First-principles data

triclinic K1 Rb1 S2 Se1 Sn1 [P-1, no. 2] was studied in r2SCAN+rVV10, where its hydrostatic pressure coefficient of the energy gap equals 45.3 meV/GPa, its theoretical band-gap deformation potential dE_g/d ln V equals -0.81 eV, its theoretical V(∂Eg^dir/∂V) equals 0.04 eV and its bulk modulus of elasticity equals 17.8 GPa.
Within r2SCAN meta-GGA, cubic CdO2 [Pa-3] is found to have a hydrostatic pressure coefficient of the energy gap of 24.5 meV/GPa, a theoretical band-gap deformation potential dE_g/d ln V of -3.10 eV, a theoretical V(∂Eg^dir/∂V) of -3.49 eV and a bulk modulus of elasticity of 127 GPa.
Within r2SCAN meta-GGA, Ga3AlN4 [Cm] is found to have a hydrostatic pressure coefficient of the energy gap of 36.3 meV/GPa, a theoretical band-gap deformation potential dE_g/d ln V of -7.30 eV, a theoretical V(∂Eg^dir/∂V) of -7.30 eV and a bulk modulus of elasticity of 201 GPa.
Within r2SCAN+U, monoclinic Mn3 O16 P4 Ti1 [Pm, no. 6] is found to have a hydrostatic pressure coefficient of the energy gap of -40.1 meV/GPa, a theoretical band-gap deformation potential dE_g/d ln V of 1.91 eV, a theoretical V(∂Eg^dir/∂V) of 2.17 eV, a volume dependence of the magnetic moment, ∂ln m/∂ln V of 0.12 and a bulk modulus of elasticity of 47.5 GPa.
Within r2SCAN meta-GGA, trigonal zinc sulfide ZnS [P3m1, no. 156] is found to have a hydrostatic pressure coefficient of the energy gap of 58.8 meV/GPa, a theoretical band-gap deformation potential dE_g/d ln V of -4.61 eV, a theoretical V(∂Eg^dir/∂V) of -4.61 eV and a bulk modulus of elasticity of 78.4 GPa. When ZnS (phase not stated) is measured, the bulk modulus is 77.6 GPa. When ZnS (β, F-43m) is measured, the pressure slope of the gap is 57 meV/GPa.
AgAuV2S4 [P-3m1] was studied in r2SCAN meta-GGA, where its hydrostatic pressure coefficient of the energy gap equals -19.8 meV/GPa, its theoretical band-gap deformation potential dE_g/d ln V equals 1.30 eV, its theoretical V(∂Eg^dir/∂V) equals -4.26 eV, its volume dependence of the magnetic moment, ∂ln m/∂ln V equals 7.13 and its bulk modulus of elasticity equals 65.4 GPa.
orthorhombic mercury beryllium telluride HgBeTe2 [Pna21, no. 33] was studied in r2SCAN+rVV10, where its hydrostatic pressure coefficient of the energy gap equals 26.8 meV/GPa, its theoretical band-gap deformation potential dE_g/d ln V equals -1.38 eV, its theoretical V(∂Eg^dir/∂V) equals -1.38 eV and its bulk modulus of elasticity equals 51.3 GPa.
Within r2SCAN meta-GGA, tetragonal lanthanum silver sulfide La5AgS8 [I-4, no. 82] is found to have a hydrostatic pressure coefficient of the energy gap of -24.0 meV/GPa, a theoretical band-gap deformation potential dE_g/d ln V of 1.67 eV, a theoretical V(∂Eg^dir/∂V) of 1.70 eV and a bulk modulus of elasticity of 69.7 GPa.
Within r2SCAN+U, monoclinic calcium iron titanium oxide Ca3Fe2TiO8 [P21, no. 4] is found to have a hydrostatic pressure coefficient of the energy gap of -1.4 meV/GPa, a theoretical band-gap deformation potential dE_g/d ln V of 0.21 eV, a theoretical V(∂Eg^dir/∂V) of 0.21 eV, a volume dependence of the magnetic moment, ∂ln m/∂ln V of 0.05 and a bulk modulus of elasticity of 152 GPa.
MgFeSi2O6 [C2/c] was studied in r2SCAN+U, where its hydrostatic pressure coefficient of the energy gap equals -7.3 meV/GPa, its theoretical band-gap deformation potential dE_g/d ln V equals 0.88 eV, its theoretical V(∂Eg^dir/∂V) equals 0.84 eV, its volume dependence of the magnetic moment, ∂ln m/∂ln V equals 0.01 and its bulk modulus of elasticity equals 120 GPa.
orthorhombic Ce1 F2 I2 O6 [Pna21, no. 33] was studied in r2SCAN meta-GGA, where its hydrostatic pressure coefficient of the energy gap equals 30.1 meV/GPa, its theoretical band-gap deformation potential dE_g/d ln V equals -1.39 eV, its theoretical V(∂Eg^dir/∂V) equals -1.39 eV and its bulk modulus of elasticity equals 46.1 GPa.
BaHf4N6 [Cmcm] was studied in r2SCAN meta-GGA, where its hydrostatic pressure coefficient of the energy gap equals -16.0 meV/GPa, its theoretical band-gap deformation potential dE_g/d ln V equals 3.07 eV, its theoretical V(∂Eg^dir/∂V) equals 3.07 eV and its bulk modulus of elasticity equals 192 GPa.
monoclinic yttrium titanium tantalum oxide YTiTaO6 [P21/c, no. 14] was studied in r2SCAN meta-GGA, where its hydrostatic pressure coefficient of the energy gap equals -0.3 meV/GPa, its theoretical band-gap deformation potential dE_g/d ln V equals 0.06 eV, its theoretical V(∂Eg^dir/∂V) equals 0.06 eV and its bulk modulus of elasticity equals 165 GPa.
orthorhombic B1 S3 Sm1 [Pna21, no. 33] was studied in r2SCAN meta-GGA (remark: 4f levels left out), where its hydrostatic pressure coefficient of the energy gap equals -0.9 meV/GPa, its theoretical band-gap deformation potential dE_g/d ln V equals 0.05 eV, its theoretical V(∂Eg^dir/∂V) equals 1.03 eV and its bulk modulus of elasticity equals 59.3 GPa.
C26H29HgNO3 [P1] was studied in r2SCAN+rVV10, where its hydrostatic pressure coefficient of the energy gap equals -69.9 meV/GPa, its theoretical band-gap deformation potential dE_g/d ln V equals 0.74 eV, its theoretical V(∂Eg^dir/∂V) equals 0.45 eV and its bulk modulus of elasticity equals 10.6 GPa.
Within r2SCAN+rVV10, triclinic C16H11ClOSe [P-1, no. 2] is found to have a hydrostatic pressure coefficient of the energy gap of -88.3 meV/GPa, a theoretical band-gap deformation potential dE_g/d ln V of 1.00 eV, a theoretical V(∂Eg^dir/∂V) of 0.58 eV and a bulk modulus of elasticity of 11.4 GPa.